Computed values

Formula; Space group; Theory; net magnetization [μ_B/atom]
Cu2AgRbF6; #125; r2SCAN; 0.00
CrO2H; #198; PBE+U; 0.75